1. chalcopyrite CuBS₂, tellurium replacing boron (Te_B), 1 in 8: hybrid DFT (HSE06) calculated gap between the highest occupied and lowest unoccupied levels 0.000 eV